Calculated properties

1. wurtzite Al0.67Sc0.33N(0001) capacitor with short-circuited Mo(110) electrodes, 8 cation planes thick, ordered alloy with zigzag chains of the rarer cation, bcc Mo strained to fit the film, abrupt single-domain model, with Ru in place of the metal of the electrode's first plane at its top interface, polarized toward the top interface, planes counted from the interface that the polarization points away from: r2SCAN+rVV10 (remark: not checked against measurements; an electrode reconstructed) mean cation Bader charge q_Bader in cation plane 1 2.18 e, mean cation Bader charge q_Bader in cation plane 2 2.23 e, mean cation Bader charge q_Bader in cation plane 3 2.23 e, mean cation Bader charge q_Bader in cation plane 4 2.22 e, mean cation Bader charge q_Bader in cation plane 5 2.22 e, mean cation Bader charge q_Bader in cation plane 6 2.22 e
2. a shorted capacitor of polar (Pca21) HfO2 (001) between Mo(110) electrodes, 8 cation planes thick, bcc Mo strained to fit the film, abrupt single-domain model, polarization counted from cubic fluorite, with 1/2 O added and 1/2 H added for each outermost cation at its top interface, polarized toward the top interface, planes counted from the interface that the polarization points away from: r2SCAN+rVV10 (remark: not checked against measurements) mean cation Bader charge q_Bader in cation plane 1 2.44 e, mean cation Bader charge q_Bader in cation plane 2 2.66 e, mean cation Bader charge q_Bader in cation plane 3 2.66 e, mean cation Bader charge q_Bader in cation plane 4 2.66 e, mean cation Bader charge q_Bader in cation plane 5 2.66 e, mean cation Bader charge q_Bader in cation plane 6 2.66 e
3. RuAl/Hf0.5Zr0.5O2/RuAl capacitor (polar Pca2_1 (001) film, (110) electrodes, short-circuited), 8 cation planes thick, ordered alloy, CsCl-type RuAl strained to fit the film, abrupt single-domain model, polarization counted from cubic fluorite, with 1/2 O added and 1/2 H added for each outermost cation at its top interface, polarized away from the top interface, planes counted from the interface that the polarization points away from: r2SCAN+rVV10 (remark: not checked against measurements) mean cation Bader charge q_Bader in cation plane 1 2.61 e, mean cation Bader charge q_Bader in cation plane 2 2.67 e, mean cation Bader charge q_Bader in cation plane 3 2.67 e, mean cation Bader charge q_Bader in cation plane 4 2.67 e, mean cation Bader charge q_Bader in cation plane 5 2.67 e, mean cation Bader charge q_Bader in cation plane 6 2.67 e
4. polar tetragonal (P4mm) PbTiO3(001) slab between the (001) faces of two short-circuited silver electrodes, 16 cation planes, lower termination TiO2, upper termination PbO, face-centered cubic Ag epitaxially strained to the film, no intermixing, single domain, P away from the lower interface, planes counted from the lower interface, from which P points away: r2SCAN+rVV10 (remark: not checked against measurements; the electrode is strained by up to 5.0%) mean cation Bader charge q_Bader in cation plane 1 2.24 e, mean cation Bader charge q_Bader in cation plane 2 1.44 e, mean cation Bader charge q_Bader in cation plane 3 2.30 e, mean cation Bader charge q_Bader in cation plane 4 1.43 e, mean cation Bader charge q_Bader in cation plane 5 2.30 e, mean cation Bader charge q_Bader in cation plane 6 1.43 e